optB88-vdW gives orthorhombic RbKSrCaSb2 (space group Pmm2) an excess enthalpy over a mechanical mixture of P4mm RbKCa2Sb2 and P4mm RbKSr2Sb2 of 10.43 meV/atom.